At the PBEsol level, Si: silicon with 1 N and 2 O added, and 2 Si removed, in charge state −1, structure 66dc7c shows an energy relative to the starting structure of -0.47 eV. According to DFT-r2SCAN, GaN: GaN with 2 C added and 1 N removed, structure 275893 has an energy relative to the starting structure of -0.52 eV. At the PBEsol level, Ru: the Ru(0001) surface with 1 C, 2 N and 2 H added, structure d16dcc shows an energy relative to the starting structure of -3.68 eV. According to PBEsol, SiO2: α-quartz with 1 B, 2 O and 1 H added, structure e14843 has an energy relative to the starting structure of -13.16 eV.